RPBE against the same mixture gives Cu<sub>2</sub>MnO<sub>4</sub> in #74 (compare: mixture) a RPBE formation energy with respect to the mixture of competing phases of 19 meV per atom.